According to HSE, V8O (#136) has a calculated band gap of 0.00 eV.
At the r2SCANh level, BaCuSiTe3 (Pc) shows a calculated band gap of 2.37 eV. Measurements on BaCuSiTe3 (monoclinic) find a band gap of 1.65 eV.
At the r²SCAN level, Hf2Ga3 (#43) shows a calculated band gap of 0.00 eV.
At the HSE level, AgCd2AlSe4 (I-42m) shows a calculated band gap of 1.81 eV.